Computed values

Zr3Ti2Sb3 in P63/mcm, V substituting for Ti, 1 in 8 by HSE06 hybrid DFT (remark: doubtful: it includes the strain energy of another functional's geometry) → substitution energy 0.82 eV
tetragonal CuIr2Zr in P4/mmm, neutral missing Zr atom (VZr), 32-atom cell, chemical potentials of the pure elements by HSE06 hybrid DFT (remark: doubtful: it includes the strain energy of another functional's geometry) → ΔEf 6.11 eV
hcp iron, substitutional Cr dopant (CrFe), substituted fraction x = 1/36 by v2-sregTM (remark: doubtful) → mean density of states in a window of roughly ±0.4 eV centred on EF 0.982 states/eV per atom, spin polarisation in the vicinity of the Fermi level 0.39 %, maximum spin magnetic moment on a single atom 1.948 μ_B
tetragonal ZnLa2BaS5 in I4/mcm by HSE06 hybrid DFT → calculated largest Eg near the Fermi energy 2.299 eV, calculated E_LUMO − E_HOMO 2.299 eV
hexagonal MoTa2N3 in P-62m by r2SCAN meta-GGA → mean density of states in a window of roughly ±0.4 eV centred on EF 0.528 states/eV per atom
orthorhombic HfSi2C3 in Imm2 by HSE06 hybrid DFT → G_VRH 79.82 GPa, isotropic Young's modulus in the Voigt–Reuss–Hill (VRH) scheme 211.1 GPa, polycrystalline Poisson's ratio ν (Hill average) 0.322, longitudinal sound velocity vl (polycrystalline) 6.963 km s⁻¹, vt (polycrystal) 3.565 km s⁻¹, Debye temperature ΘD from the average sound velocity 520.4 K
rhombohedral NiCoTaSi3 in R3m, Mn on the Co site (MnCo), substituted fraction x = 1/4 by r2SCAN meta-GGA → substitution energy 1.03 eV
tetragonal Ag4HfSc in P4/mmm, neutral missing Sc atom (VSc), supercell size: 24 atoms by r²SCAN+rVV10 → mean density of states in a window of roughly ±0.4 eV centred on EF 0.510 states/eV per atom